Simulation summary

Task: estimate the DFT-r2SCAN result for an In atom (bonded to 5 O at 2.03 to 2.26 Å) in amorphous InGaZnO4 of low density (5.53 g/cm³) (defect-free, quenched sample 7) (remark: such values missed their lab check, which had only other elements; a learned potential made the glass).
Answer: C_Q(¹¹⁵In) -356 MHz and ηQ 0.17